Q: What does r²SCAN on HSE06 geometries give for B on Si's site next to Mg on Si's site in 4H-SiC [P63mc] (4H polytype, charge -2, spin 1/2, on the quasi-cubic site of Si and the quasi-cubic site of Si, about C1 symmetry, nucleus: C with 1 B at 1.78 Å and 3 Si at 1.88 to 1.90 Å, 2.63 Å from the atom with the most spin) (remark: in a test radical the isotropic part was over 25% off the all-electron value)?
A: The isotropic ¹³C hyperfine coupling a is 57.4 MHz and the axial ¹³C hyperfine coupling b (A∥ = a + 2b) is 8.59 MHz.

Task: estimate the r²SCAN+rVV10 result for AlN:Ti,C (rock salt, Ti cation fraction 8.33%, C anion fraction 8.33%) (fully relaxed Al44Ti4C4N44 supercell, one special quasi-random structure).
Answer: effective coordination number of Al 6.0, mean bond length of Al 2.031 Å, effective coordination number of Ti 5.9, mean bond length of Ti 2.068 Å, effective coordination number of N 6.0 and mean bond length of N 2.033 Å

Q: What does DFT-r2SCAN give for an extra Ni atom in amorphous La2Hf2O7 (charge 0, mean over cells) (remark: a learned potential made the glass)?
A: The Bader charge of Ni (at the transition state of migration) is 0.29 e, the net spin moment (at the transition state of migration) is 0.0 μB, the distance from Ni to its nearest atom (at the transition state of migration) is 1.96 Å and the strain energy of the glass (at the transition state of migration) is 0.86 eV.

Q: What does RPBE on r²SCAN geometries give for Be_Ta in hexagonal TaB2 (tantalum boride) [P6/mmm] (remark: not checked against measurements)?
A: The solution energy (against bulk Be and bulk Ta) is 1.74 eV.

Q: What does r²SCAN+rVV10 give for the etch step (*Si)2SiBr2 → the surface without it + SiBr2(g) (SiBr2 leaving; once the site has reacted with 1 HBr) on dimerized Si(100)-(2×1) with one terminal Si-H bond per dimer atom (1.18 nm² surface cell)?
A: The change in the cell's outward dipole (after the step, with any gaseous product gone, from the surface before the step) is 0.07 e Å.

Q: What does LAK on r²SCAN geometries give for an O atom (bonded to 4 Zn; 3.73 Å from the defect) at an O vacancy holding one H (charge +1; as H on metal; the missing O was bonded to 2 Ga and 1 Zn; nearest metals Ga at 1.9 Å, Ga at 2.0 Å, Zn at 2.6 Å, Zn at 3.0 Å and Zn at 3.4 Å) in amorphous Ga-Zn oxide (Ga:Zn = 1:5) (remark: such values missed their lab check; a learned potential made the glass; the sign means little, as η is near 1)?
A: The quadrupole coupling C_Q of ¹⁷O is -2.44 MHz.

Task: estimate the DFT-HSE06 result for C_Al in wurtzite AlN [P63mc] (overall spin moment 0 μB when the defect charge is -1, 1 μB when it is -2, metastable arrangement when it is -1) (remark: it has rearranged away from the named sites; one charge is never the lowest (negative U); the carrier changes its orbital on the way; one vibration describes it poorly; such barriers missed their lab check, and real ones can be far lower).
Answer: classical capture barrier from the configuration-coordinate curves (electron capture at charge -1) 0.70 eV

Q: What does PBEsol on HSE06 geometries give for O_C–O_C in cubic diamond (C) (charge +1, spin 1/2, about Cs symmetry, nucleus: C with 4 C at 1.53 to 1.55 Å, 2.33 Å from the atom with the most spin, mean of 2 alike)?
A: The isotropic ¹³C hyperfine coupling a is 39.9 MHz, the axial ¹³C hyperfine coupling b (A∥ = a + 2b) is 4.03 MHz and the net spin on the atom (in its Voronoi cell) is 0.037 electrons.

Task: estimate the DFT-HSE06 result for vanadium replacing La in hexagonal La2O3 [P-3m1] (charge +1, spin 1/2, about Cs symmetry, nucleus: O with 1 V at 1.77 Å and 3 La at 2.61 to 2.72 Å, 1.77 Å from the atom with the most spin, mean of 2 alike).
Answer: net p spin on the atom (in its PAW sphere) -0.023 electrons

Q: What does DD-PBE0 + transition-state theory with r²SCAN prefactors give for H interstitial in amorphous Ga2O3 (180-atom supercell, sample 4) (remark: a learned potential made the glass; the activation energy is too high, to judge by measurements)?
A: The log10 of the defect's diffusivity in cm²/s (at 100 °C, Fermi level at the conduction band minimum, with trapping at charge -1) is -34.0, the log10 of the defect's diffusivity in cm²/s (at 200 °C, Fermi level at the conduction band minimum, with trapping at charge -1) is -27.0 and the log10 of the defect's diffusivity in cm²/s (at 300 °C, Fermi level at the conduction band minimum, with trapping at charge -1) is -22.5.

Q: What does PBE0-D3(BJ)//ωB97X-D3(BJ) give for gaseous Cu(hfac)2⁺ (triplet, cation of: bis(hexafluoroacetylacetonato)copper) (remark: the singlet is spin-contaminated, so the true gap is probably about twice this; a ground state's spin is unsure)?
A: The electronic energy of the singlet relative to the triplet is 0.04 eV.

Q: What does HSE06 (relaxed in HSE06) give for the F_O defect in a-In-Ga-Zn-O with a cation ratio of In:Ga:Zn = 3:1:1 (O site with d(O–Zn) = 1.91 Å and d(O–In) = 2.02, 2.03 Å in the defect-free cell) (remark: a learned potential made the glass; not checked against measurements; one site in one model)?
A: The Fermi level, counted upwards from the conduction band minimum, at which the ion takes two electrons and parts into a neutral O vacancy and a distant ion (charge +1) is 0.30 eV.

Task: estimate the DFT-r2SCAN result for F_O–F_O in cubic Sc2O3 (energetically preferred configuration in each charge state) (remark: the pair may not be bound; not checked against measurements).
Answer: transition level above valence band (+2/0) 4.23 eV, pressure coefficient of the transition level's height above the valence band (+2/0) 6 meV/GPa and pressure coefficient of the transition level's depth below the conduction band (+2/0) 2 meV/GPa

Q: What does HSE06-D3(BJ)//r²SCAN+rVV10 give for the reaction In(OiPr)2* + F* → In vacancy + InF(OiPr)2(g) at a top In atom (originally bonded to 3 O and 3 F) on F-terminated bixbyite In2O3(111) (3.4 F nm⁻²) (1.78 nm² surface cell) (remark: not checked against measurements)?
A: The desorption energy of the etch product is 6.94 eV.

Task: estimate the DFT-PBEsol result for Zn transport along the Σ11 (113)/[1-10] symmetric tilt grain boundary in face-centred cubic Cu (remark: the same calculation in r2SCAN missed its lab check).
Answer: energy of the substitutional Zn above the most stable state of Zn there 0.00 eV, energy of the pair of substitutional Zn and a vacancy on Cu sites above the most stable state of Zn there 0.99 eV and energy of the Zn interstitial or interstitialcy above the most stable state of Zn there 2.10 eV

Task: estimate the DFT-HSE06 result for Y on Hf's site next to interstitial Li in monoclinic HfO2 [P21/c] (charge +1, spin 1/2, about C1 symmetry, nucleus: O with 3 Hf at 2.03 to 2.18 Å, 2.75 Å from the atom with the most spin) (remark: a lower, rearranged state exists).
Answer: isotropic ¹⁷O hyperfine coupling a -9.10 MHz, axial ¹⁷O hyperfine coupling b (A∥ = a + 2b) -8.51 MHz, net spin on the atom (in its Voronoi cell) 0.047 electrons, net s spin on the atom (in its PAW sphere) 0.001 electrons and net p spin on the atom (in its PAW sphere) 0.044 electrons

Task: estimate the DFT-PBEsol result for diffusion of the pair of substitutional Al and a vacancy on Si sites along the (114)[1-10] symmetric tilt grain boundary in C11b MoSi2 (remark: not checked against measurements).
Answer: segregation energy from the same defect in bulk MoSi2 (negative if bound) -2.59 eV

Q: What does RPBE on r²SCAN geometries give for Ge_Ta in trigonal Ta2N (tantalum nitride) [P-31m] (Δμi ≤ 0 and vacancy E_f ≥ 0 as the only bounds on the rich limits, no limits from other compounds) (remark: not checked against measurements)?
A: The solution energy (Ta-rich, Ge from bulk Ge) is 3.11 eV and the solution energy (N-rich, Ge from bulk Ge) is 1.94 eV.

Q: What does optB86b-vdW on r²SCAN geometries give for K_V in hexagonal VN (vanadium nitride) [P-6m2] (Δμi ≤ 0 and vacancy E_f ≥ 0 as the only bounds on the rich limits, no limits from other compounds) (remark: not checked against measurements; a structure wasn't relaxed in its final electronic state)?
A: The solution energy (V-rich, K from bulk K) is 9.64 eV and the solution energy (N-rich, K from bulk K) is 6.90 eV.

Q: What does harmonic transition-state theory on optB88-vdW//rev-vdW-DF2 give for the reaction SiBr4* → SiBr3* + Br* on Si-terminated Mo3Si(110) precovered with 11.8 Si per nm² (1.35 nm² cell) (remark: the same calculation in rev-vdW-DF2 missed its lab check on clean surfaces' barriers; the surface itself rearranges; the saddle is mainly another motion than the bond's breaking)?
A: The log10 of the backward rate constant in s⁻¹ (300 °C, per site at unit coverages) is 0.2.

Task: estimate the r²SCAN+rVV10 result for the reaction O-Co(C5H5)* + H2O → O-Co(OH)* + CpH (co-reactant's ligand exchange; following O-H* + CoCp2 → O-Co(C5H5)* + CpH; the grafted Co is bonded to one O and two OH of the surface) on hydroxyl-terminated α-Al2O3(0001), 15.3 bridging OH per nm² (1.37 nm² surface cell) (remark: the reference surface isn't in its lowest form; the reference surface relaxed to a lower form; the surface rearranged as it relaxed).
Answer: zero-point correction to the activation barrier (from the adsorbed state) -0.11 eV, zero-point correction to the transition-state energy (relative to the separated reactants) -0.02 eV, zero-point correction to the adsorption energy before reaction 0.09 eV and zero-point correction to the reaction energy (from the separated reactants to the separated products) 0.02 eV

Task: estimate the DFT-r2SCAN result for an O atom (bonded to 2 In and 2 Zn; 3.70 Å from the defect) at an O vacancy (charge 0; the missing O was bonded to 2 In and 1 Zn; nearest metals In at 2.0 Å, In at 2.1 Å, Zn at 2.6 Å, Zn at 2.8 Å and Zn at 3.4 Å) in a-In-Zn-O (cation ratio In:Zn = 1:3) (remark: such values missed their lab check; a learned potential made the glass; it may ionize in a larger cell).
Answer: quadrupole coupling C_Q of ¹⁷O 1.55 MHz and field-gradient asymmetry η 0.39

Task: estimate the r²SCAN-D4/SMD//B3LYP-D4 result for the breaking of the silicon-silicon bond in SiH(SiH3)2-SiH3 (a molecular model of silicon) by the F⁻ ion in water (no added explicit water, 1 mol L⁻¹ etchant, associative reaction path) (remark: this method missed its lab check; no saddle was found, so a constrained structure stands in for it; with so few waters the separated reactants lie too high, so the etchant seems too reactive).
Answer: Gibbs energy of the second transition state relative to the separated reactants (Si-Si breaks, 25 °C) 42.1 kJ/mol

Task: estimate the DFT-r2SCAN result for a free-standing 0.66 nm thick (112) film of NbP [I41md] (6 atomic layers, unlike faces with the top one Nb-terminated, with 3.4 H atoms/nm² adsorbed in an ordered layer on the top face, 300 K, current along [1-10]) (remark: not checked against measurements; very sensitive to the Fermi level; for the clean film: magnetic here, unlike the bulk, perhaps spuriously; for the clean film: functionals differ widely on its moments).
Answer: ratio to the clean film's ballistic conductance (along the same crystal direction) 1.91